{"compound": "zinc-blende indium antimonide", "space_group": "F-43m, cubic", "method": "r²SCAN", "cell parameter a [Å]": 6.556, "observed": "a = 6.48 Å (300 K)"}
{"compound": "monoclinic GeSi2N4", "space_group": "P2_1/m, monoclinic", "system": "neutral silicon-on-germanium antisite defect, 28-atom cell, from the pure elements", "method": "SevenNet-0+D3(BJ) (machine-learned potential)", "E_f [eV]": -2.42}
{"compound": "triclinic SiGe", "space_group": "P1, triclinic", "method": "HSE", "theoretical widest band gap in the vicinity of the Fermi level [eV]": 1.200, "theoretical energy of the lowest unoccupied state relative to the highest occupied state [eV]": 1.200, "observed": "Si0.5Ge0.5 (alloy, amorphous): optical gap = 1.43 eV (film, hydrogenated a-Si,Ge:H, about 50 at.% Ge, magnetron sputtered, Tauc plot)"}
{"compound": "rhombohedral AlGaN2", "space_group": "R3m, rhombohedral", "system": "lead on the aluminum site, 1 in 7", "method": "GGA-PBEsol", "cell spin magnetic moment [μ_B]": 0.926, "maximum atom-resolved spin moment [μ_B]": 0.137}